Compound	Case	Functional	Remark	Result
bare Mo(110)	C atom (bonded to 3 H and In; one of 2 alike) of intact adsorbed InMe3, coverage 0.89 per nm²	PBEsol ΔSCF on r2SCAN+rVV10 geometries	not checked against measurements; partly dissociated, with a bond stretched by over 18%; at best metastable, as a reacted form is lower	C 1s core-level shift (CLS) referenced to C with 3 H and one In as bonded neighbors in the free TMIn molecule, corrected by adding the work function of the adsorbate-free surface -1.68 eV
a free-standing (011) film of 8 cation layers cut from polar orthorhombic (Pca21) Hf0.5Zr0.5O2	polar axis c, Hf and Zr in alternate planes, with 4 H2O taken up on each face and 1 × (H⁺ taken off on the positive face and H⁺ added on the negative face) per 37 Å² cell	r2SCAN+rVV10	not checked against measurements; rough, as the bare film leaves this phase	energy change per cell on H2O uptake, relative to the bare film (negative if favourable) -9.961 eV
wurtzite-type Al0.75Sc0.25N with lanthanum substituted on 8.33% of the cation sites	(0001) film, ε_xx = ε_yy = +1%, single SQS cell (Al32Sc12La4N48), single ferroelectric domain	r²SCAN	not checked against measurements	elastic constant C11 261 GPa; elastic constant C12 129 GPa; elastic constant C13 115 GPa; elastic constant C33 218 GPa; elastic constant C44 88 GPa
third transition state in the aqueous cleavage of the Si-Si bond of Si(OH)3-SiH2OH (a cluster model of silicon) by F⁻	3 further explicit waters, etchant at 1 mol/L, associative path; at this point: H transfer	B3LYP-D4/C-PCM	-	internuclear distance of the scissile Si–Si bond to the leaving group 3.906 Å; imaginary frequency (absolute value) 984 cm-1
monoclinic hafnia	Ti-for-Hf substitution, charge -2, spin 1, about C1 symmetry, nucleus: Hf with 7 O at 2.04 to 2.28 Å, 3.38 Å from the atom with the most spin	HSE06	hardly checked against measurements for such a metal; the isotropic part lacks core polarization	¹⁷⁷Hf HFC principal value A_ii (lowest in magnitude) 2.42 MHz; principal component of A(¹⁷⁷Hf) with the second-largest magnitude 2.59 MHz; ¹⁷⁷Hf A-tensor eigenvalue of largest magnitude 2.71 MHz
trivalent Si center back-bonded to two Si atoms and one O atom near the interface of Si(001)/SiO2/HfO2	0.5 Å into the Si from interface 4, the lower (001) face of Si against SiO2, total charge 0, reaction: among the atoms of Si-H + HF, a step that breaks Si-H, O-H and Hf-F and forms Si-F, Hf-H and H-H	r2SCAN + transition-state theory with a kT/h prefactor	one path at one site in one model; a more direct path may be much lower; the start differs between HSE06 and r2SCAN; not checked against measurements	order of magnitude, log10(k/s⁻¹), of the forward rate with zero-point vibrational energy correction at 125 °C -6.2; order of magnitude, log10(k/s⁻¹), of the forward rate with zero-point vibrational energy correction at 400 °C 1.8
c-boron nitride	Co-for-B substitution, ground-state configuration in each charge state	DD-r2SCAN	not checked against measurements	V_rel (q = +1, E_F = VBM) 7.6 Å³; relaxation volume (charge state +1, electron reservoir at the CBM) 8.2 Å³; biaxial strain coefficient of the defect formation energy ((001) plane, tensile positive), lowest value over all orientations, charge state +1, Fermi energy at the valence-band edge -357 meV/%; largest (most positive) strain derivative of the formation energy among defect orientations, (001) biaxial tension, charge state +1, Fermi level at the valence band maximum -279 meV/%; minimum ∂E_form/∂ε over orientations, uniaxial tension along [110] with lateral relaxation, charge state +1, Fermi level at E_v -239 meV/%; maximum strain derivative of the defect formation energy over orientations, uniaxial tension along [110], charge state +1, Fermi level at the VBM -122 meV/%
MgO(100) (clean surface)	Zr atom (bonded to 4 Cl, and to O of the surface) of intact adsorbed ZrCl4, adsorbed at a surface density of 0.71 × 10¹⁴ per cm²	r2SCAN on r2SCAN+rVV10 geometries	a bond of the surface opens; less sure, as electrons probably drifted into a level that the hole pulls down	Q_Bader of Zr (final state, incl. core-hole charge) 2.33 e; core-hole-induced increase in the adsorbate's Bader electron count (overestimates CT) 0.40
amorphous mixed oxide of indium, gallium and zinc in the atomic proportions 2:2:1	O atom (bonded to 1 In, 1 Ga and 1 Zn; 3.82 Å from the defect) at interstitial H (charge -1; as H on metal; nearest metals Ga at 1.6 Å, In at 2.5 Å, Zn at 3.3 Å, Zn at 3.3 Å and In at 3.3 Å)	LAK on r2SCAN geometries	such values missed their lab check; a learned potential made the glass; usually not the lowest form at this charge	C_Q(¹⁷O) 4.19 MHz
CCCC adsorbed on RhSi(011) (MnP type, b < a < c setting) with Si termination	-	rev-vdW-DF2	this method missed its lab check	formation energy with CH4(g) and H2(g) as reference states 8.19 eV
amorphous mixed oxide of indium, gallium and zinc in the atomic proportions 5:1:6	O atom (bonded to 2 In and 2 Zn; 3.90 Å from the defect) at interstitial H (charge -1; as a hydroxyl; nearest metals In at 2.6 Å, Zn at 2.6 Å, In at 2.7 Å, Zn at 2.7 Å and In at 2.8 Å)	r²SCAN	not checked against measurements; a learned potential made the glass; the structure isn't a minimum in HSE06; it may ionize in a larger cell; metals trap two of the electrons, and in HSE06 such forms are almost never as stable as charge +1; without the cell's charged background, about 0.2 eV higher per unit of positive charge; with the core hole its sign may differ	O 1s binding energy shift without final-state effects, relative to the O average in the defect-free film 0.04 eV; O 1s binding energy shift without final-state effects, relative to the same atom in the absence of the defect -0.03 eV
superlattice of alternating rutile TiO2 and SnO2 layers in the (110) orientation	1 and 1 cation planes in turn, stress-free, space group Pm, the ideal rutile cell's axes a ≤ b, single domain at 0 K and fixed strain	LDA	the same calculation in r2SCAN+rVV10 missed its lab check; the cell is polar, so this may be a frozen ferroelectric's response; undoped rutile TiO2 comes out much too soft	mean static dielectric constant ε_0 54.8; static dielectric constant perpendicular to the layers 23.7; a-axis static dielectric constant 23.9; static dielectric tensor component ε_bb 23.9; static dielectric constant along c 117